fluorinated bixbyite In2O3(111), with 3.4 bridging F per nm², recoil ejection of F from the surface, kick along the outward normal to the F atom, which has 3 F-In bonds to the surface and lies 0.32 Å below the highest atom, 1.78 nm² cell at 0 K, one trajectory after a recoil of 6.236 eV | r²SCAN molecular dynamics | normal component of the F kinetic energy after 6.89 fs: 5.54 eV | normal component of the F kinetic energy after 14.51 fs: 4.15 eV | normal component of the F kinetic energy after 21.87 fs: 3.02 eV | normal component of the F kinetic energy after 32.48 fs: 1.98 eV | normal component of the F kinetic energy after 45.39 fs: 1.40 eV | normal component of the F kinetic energy after 57.8 fs: 1.12 eV